low-density a-InGaZnO4 (ρ = 4.75 g/cm³), O atom (bonded to 2 In and 2 Zn; 3.89 Å from the defect) at interstitial H (charge -1; as a hydroxyl; nearest metals Zn at 2.5 Å, In at 2.6 Å, Zn at 2.6 Å, In at 3.0 Å and Zn at 3.0 Å) / r²SCAN (remark: not checked against measurements; a learned potential made the glass; it may ionize in a larger cell; metals trap two of the electrons, and in HSE06 such forms are almost never as stable as charge +1; without the cell's charged background, about 0.2 eV higher per unit of positive charge; with the core hole its sign may differ) / initial-state ΔBE(O 1s) vs. the O mean in the defect-free film 0.14 eV / initial-state O 1s core-level binding energy shift relative to the same atom in the defect-free structure 0.35 eV